First-principles data

| Formula | Method | Remark | Electronic reaction energy ΔE$_{r}$ [eV] | Free energy change of the reaction at 200 °C, 1 bar of each gas [eV] | Free energy change of the reaction at 300 °C, 1 bar of each gas [eV] | Free energy change of the reaction at 400 °C, 1 bar of each gas [eV] |
|---|---|---|---|---|---|---|
| reaction Mo((CH3)3CN)2(N(CH3)2)2(g) + 6 HCHO(g) → Mo(s) + 4 C2H2(g) + 4 HCN(g) + 6 CO(g) + 15 H2(g) | RPBE//rev-vdW-DF2 | this method missed its lab check, putting depositions too far uphill | 20.06 | 2.11 | -0.89 | -3.92 |